First-principles data

At the r2SCAN level, Si3B4 (C2/m, no. 12) shows a heat of formation of 0.02 eV atom⁻¹.
As measured, HgS (P3121) has a formation enthalpy of -58.2 kJ/mol (298 K, red form). According to r2SCAN+rVV10, HgS (C2/c, no. 15) has a heat of formation of -0.21 eV atom⁻¹.
According to r2SCAN, VAl2MnSe5 (P3m1, no. 156) has a heat of formation of -1.00 eV atom⁻¹.
At the r2SCAN+rVV10 level, HfO7N2 (P21/m, no. 11) shows a heat of formation of -1.31 eV atom⁻¹.
At the r2SCAN+U level, VAl2O4 (Cmcm, no. 63) shows a heat of formation of -3.00 eV atom⁻¹.
According to r2SCAN+rVV10, BiAl2Rh2 (I4/mmm, no. 139) has a heat of formation of -0.87 eV atom⁻¹.
At the r2SCAN+rVV10 level, V2MgSe3 (P63/mmc, no. 194) shows a heat of formation of -1.19 eV atom⁻¹.
At the r2SCAN+rVV10 level, Ir2WTe6 (R3m) shows a heat of formation of -0.19 eV atom⁻¹.
According to r2SCAN, Sn5Si (P2/m, no. 10) has a heat of formation of 0.06 eV atom⁻¹.
At the r2SCAN+rVV10 level, (O2)Al2F8 (C2) shows a heat of formation of -2.56 eV atom⁻¹.
According to r2SCAN, FeMnGe2 (Pmn21, no. 31) has a heat of formation of -0.01 eV atom⁻¹.
According to r2SCAN, Ga3O4 (P63mc) has a heat of formation of -1.94 eV atom⁻¹.
According to OFR2, Mn3V (Immm, no. 71) has a heat of formation of -0.08 eV atom⁻¹.
At the r2SCAN level, MgMn4Ge3 (P4/nmm) shows a heat of formation of -0.16 eV atom⁻¹.
At the r2SCAN level, ZrGaSi2 (Pmma) shows a heat of formation of -0.47 eV atom⁻¹.
At the r2SCAN level, YSi5 (I4/mmm) shows a heat of formation of -0.07 eV atom⁻¹.